First-principles data

Cu59Pd13Zr7B21 metallic glass (at.%) / r2SCAN (remark: a learned potential made the glass; the density missed its lab check) / Young's modulus (Y): 99.291 GPa / mean coordination by solid-angle shells: 11.707 / mean bond length by solid-angle shells: 2.528 Å
Co81P19 metallic glass (at.%) / r2SCAN (remark: a learned potential made the glass) / Young's modulus (Y): 144.012 GPa
Fe66Nb20B14 metallic glass (at.%) / r2SCAN (remark: a learned potential made the glass; the density missed its lab check) / Young's modulus (Y): 130.117 GPa / mean coordination by solid-angle shells: 12.255 / mean bond length by solid-angle shells: 2.593 Å
Fe78Nb10B12 metallic glass (at.%) / r2SCAN (remark: a learned potential made the glass; the density missed its lab check) / Young's modulus (Y): 138.494 GPa / mean coordination by solid-angle shells: 12.360 / mean bond length by solid-angle shells: 2.564 Å
Cu39Zr33Si28 metallic glass (at.%) / r2SCAN (remark: a learned potential made the glass; the density missed its lab check) / Young's modulus (Y): 119.290 GPa / mean coordination by solid-angle shells: 11.600 / mean bond length by solid-angle shells: 2.798 Å
amorphous Ni70Ca15Si15 / r2SCAN (remark: a learned potential made the glass; the density missed its lab check) / Young's modulus (Y): 91.805 GPa / mean coordination by solid-angle shells: 11.617 / mean bond length by solid-angle shells: 2.638 Å